First-principles data

## Ta$_2$W$_3$Si$_{10}$ [I4/mmm]
r²SCAN results
formation energy per atom: -0.34 eV/atom

## Be$_2$AlAsSe$_2$ [Cmc2$_1$]
HSE06 results
net magnetic moment μ: 0.00 μB/atom

## Cu$_{21}$OTe$_{16}$ [Pm]
PBEsol results
K$_0$: 57 GPa

## HgIn$_2$O$_4$ [Fd$\bar{3}$m]
r²SCAN+rVV10 results
calculated density: 8.30 g/cm³
energy relative to the most stable decomposition products: 25 meV atom⁻¹
E$_{coh}$ per atom: 3.96 eV/atom